Simulation summary

a-SiO2 with an OH site density of 4.1 sites/nm², tricarbonyl(trimethylenemethane)ruthenium adsorbed on a full inhibitor layer of (tert-butyl)(dimethylamino)dimethylsilane (bound by SiMe2(tBu)(NMe2) + H* → SiC6H15* + C2H7N; 2.1 per nm²), less one molecule per cell,, 1.45 nm² surface unit cell, gas-phase pressure of 10 Pa by transition-state theory on HSE06-D3(BJ)//r2SCAN+rVV10 (remark: not checked against measurements; one patch of a glass that a learned potential made; the slab has a lower form; with estimated vibrations) => log10(θ) at adsorption-desorption equilibrium for the intact molecule, 250 °C, reactions ignored -7.9